Calculated properties

compound; space group; case; functional; remark; total spin moment per cell [Bohr magnetons]; largest atomic spin magnetic moment [Bohr magnetons]
α-MoO3; -; Fe at the Mo position, 6.25% Fe-doped; rVV10; doubtful: the cells may differ in a second way, such as a distortion that only some of them made, so their differences needn't come from the stated change; 4; 2.839
Ba2ThCu2S5; C2/m; neutral S-on-Cu antisite, 30-site supercell; PBEsol; doubtful: the moment doesn't fit the electron count, so bands are partly filled on this k-mesh; 0.816; 0.130